Compound	Space group	Method	Remark	Formation energy [eV/atom]
ordered MoS0.5Se1.5	Pmm2, no. 25	vdW-DF-C09	doubtful: it includes the strain energy of another functional's geometry	-0.83